Q: What does r²SCAN+rVV10 give for TiCdLi₂Te₄ (I-42m)?
A: The magnetization M is 0.0 μ_B/atom.

Task: estimate the DFT (r2SCAN) result for ZnCuLaSrSi₂ (P3m1).
Answer: magnetization M 0.0 μ_B/atom

Task: estimate the DFT (r2SCAN) result for MoPd (P-3m1).
Answer: magnetization M 0.0 μ_B/atom

Q: What does PBE0 give for HfLuCaO₃N (Pnma)?
A: The magnetization M is 0.0 μ_B/atom.

Task: estimate the r²SCAN+rVV10 result for MoBi₂₃SbAs₇Se₂₄ (Cm) (remark: the magnetic order is undecided).
Answer: magnetization M 0.1 μ_B/atom

Task: estimate the DFT (r2SCAN) result for BeF₂ (Cmcm).
Answer: magnetization M 0.0 μ_B/atom

Q: What does DFT (r2SCAN) give for LuCsO₂ (I-42d)?
A: The magnetization M is 0.0 μ_B/atom.

Q: What does hybrid DFT (HSE06) give for PaAgO₃ (Pnma)?
A: The magnetization M is 0.0 μ_B/atom.

Q: What does r²SCAN+rVV10 give for BeCd₃Te₄ (P-43m)?
A: The magnetization M is 0.0 μ_B/atom.

Task: estimate the DFT (r2SCAN) result for TiAl₂La₂BaO₉ (P3c1).
Answer: magnetization M 0.0 μ_B/atom

Q: What does DFT (r2SCAN) give for CaLiPO₄ (I-4)?
A: The magnetization M is 0.0 μ_B/atom.

Task: estimate the revTPSS result for NbMo3B5 (Cmcm).
Answer: magnetization M 0.0 μ_B/atom

Task: estimate the DFT (r2SCAN) result for Mg₃Y₄Si₂ (P2/m) (remark: the magnetic order is undecided).
Answer: magnetization M 0.0 μ_B/atom

Task: estimate the DFT (r2SCAN) result for Sn₃Co₂Mn (Cmmm).
Answer: magnetization M 0.0 μ_B/atom

Q: What does DFT (r2SCAN) give for Nb₄Mg₃O₁₂F₂ (C2/c)?
A: The magnetization M is 0.0 μ_B/atom.

Q: What does DFT (r2SCAN) give for Cu₅Na (P6/mmm)?
A: The magnetization M is 0.0 μ_B/atom.